{"compound": "clean Ni(111)", "system": "ordered monolayer of the thiol C11H25NS (R-SH → RS* + ½ H2, R = 11-aminoundecyl), 1-molecule cell, 3.85 molecules/nm²", "method": "r²SCAN+rVV10 on rev-vdW-DF2 geometries", "remark": "not checked against measurements; uncertain by about 0.2 μB", "m_spin(coated FM slab) − m_spin(uncoated FM slab) [μB per molecule]": -0.2}
{"compound": "clean Co(0001)", "system": "ordered monolayer of the carboxylic acid C12H25NO2 (R-COOH → RCOO* + ½ H2, R = 11-aminoundecyl), 1-molecule cell, 4.76 molecules/nm²", "method": "r²SCAN+rVV10 on rev-vdW-DF2 geometries", "remark": "not checked against measurements; uncertain by about 0.2 μB", "m_spin(coated FM slab) − m_spin(uncoated FM slab) [μB per molecule]": 0.2}